First-principles data

HSE06@PBE run on Sn2Ge3S2Te3 (space group Cm) finished: theoretical band gap = 0.41 eV
HSE06@PBE run on ordered InSe0.5S0.5 (space group Pmn21, No. 31), (100) surface, 4.0 Å thick film finished: theoretical band gap = 1.89 eV
HSE06@PBE run on AuHO2 (space group Pmn21, No. 31) finished: theoretical band gap = 2.75 eV
DFT-PBEsol run on InGaAlP3 (space group C2221, No. 20), (110) surface, 15.9 Å thick film finished: theoretical band gap = 0.70 eV